When a Nb electrode on a-SiO$_{2}$ is calculated with r²SCAN (remark: a learned potential made the glass; the effective work function missed its lab check), the unrelaxed work of separation is 2.237 J/m^2.
We ran r²SCAN on Tc3Ta on amorphous SiO2 (remark: a learned potential made the glass) and found that its unrelaxed work of separation is 1.434 J/m^2.